Simulation summary

According to LAK on r²SCAN geometries, an O atom (bonded to 1 In, 1 Ga and 2 Zn; 3.04 Å from the defect) at an O vacancy (charge +2; the missing O was bonded to 2 In, 1 Ga and 1 Zn; nearest metals In at 2.4 Å, In at 2.5 Å, Zn at 2.5 Å, Ga at 2.9 Å and Ga at 3.4 Å) in a-InGaZnO4 model prepared by cooling at 3 K/ps (remark: such values missed their lab check; a learned potential made the glass) has a C_Q(¹⁷O) of 3.78 MHz.